DFT results

Task: estimate the r2SCAN on HSE06 geometries result for interstitial hydrogen next to zirconium incorporated on the aluminum sublattice in α-aluminium oxide (charge +1, spin 1/2, about C1 symmetry, nucleus: Al with 6 O at 1.83 to 2.04 Å, 3.36 Å from the atom with the most spin) (remark: this charge is never the stable one).
Answer: aluminum-27 nuclear quadrupole coupling eQV_zz/h 3.31 MHz and N↑ − N↓ in the atom's Voronoi cell 0.005 electrons

Task: estimate the HSE06 result for Mg on Al's site next to Zr on Al's site in wurtzite AlN (space group P63mc) (charge -1, spin 1/2, about Cs symmetry, nucleus: Al with 4 N at 1.84 to 1.90 Å, 3.25 Å from the atom with the most spin, mean of 2 alike).
Answer: aluminum-27 nuclear quadrupole coupling eQV_zz/h 2.89 MHz, quadrupole asymmetry parameter 0.88, N↑ − N↓ in the atom's Voronoi cell 0.007 electrons, l = 0 projected spin population in the atom's PAW sphere 0.002 electrons, atomic p spin population ρ_p (PAW sphere) 0.002 electrons and d-orbital spin population in the atom's PAW sphere 0.001 electrons